Within SevenNet-l3i5 (machine-learned potential), BaAgAlGaSn in C2 is found to have an energy of mixing ΔE_mix (reference states: BaAgAlGa2 and BaAgAlSn2, both in space group Imm2) of 1.220 meV/atom.